Simulation summary

When a surface Al atom (bonded to 3 N, and to N of the adsorbate; level with the adsorbate-free surface's top heavy atom; one of 2 alike) beside intact adsorbed SiMe2(NMe2)2 on clean (10-10)-oriented AlN surface (surface coverage 1.08 nm⁻²) is calculated with r2SCAN ΔSCF on r2SCAN+rVV10 geometries (remark: its lab check passed, but had no case like this; its calibration, in a metal, may not carry over; at best metastable, as a reacted form is lower), the Al 2p3/2 BE (vs. E_vac of the adsorbate-free surface, one-point calibration to experiment) is 77.99 eV. When a surface Al atom (bonded to 3 O, and to Cl of the adsorbate; 0.2 Å above the adsorbate-free surface's top heavy atom; one of 2 alike) beside intact adsorbed SiH2Cl2 on bare, unpassivated (0001) surface of the α polymorph of Al2O3 (surface coverage 0.73 nm⁻²) is calculated with PBEsol ΔSCF on r2SCAN+rVV10 geometries (remark: its lab check passed, but had no case like this; its calibration, in a metal, may not carry over; at best metastable, as a reacted form is lower), the Al 2p3/2 BE (vs. E_vac of the adsorbate-free surface, one-point calibration to experiment) is 78.77 eV. When a surface Al atom (bonded to 9 Al, and to S of the adsorbate; 0.2 Å above the adsorbate-free surface's top heavy atom) beside intact adsorbed EtSH on pristine aluminum (111) substrate (surface coverage 0.91 nm⁻²) is calculated with RPBE ΔSCF on r2SCAN+rVV10 geometries (remark: its lab check passed, but had no case like this), the aluminum 2p3/2 electron binding energy below the Fermi level after calibration against a single experimental peak is 72.98 eV and the Al 2p3/2 CLS relative to the substrate component is 0.34 eV. We ran r2SCAN ΔSCF on r2SCAN+rVV10 geometries on an Al atom (in C2H6Al; bonded to 2 C, and to 3 Mo of the surface) of reacted AlMe2Cl (split into C2H6Al (on Mo) and Cl (on Mo)) on bare Mo(110) (coverage 0.89 per nm²) (remark: its lab check passed, but had no case like this; its calibration, in a metal, may not carry over; other products may be lower) and found that its aluminum 2p3/2 electron binding energy below the Fermi level after calibration against a single experimental peak is 72.17 eV.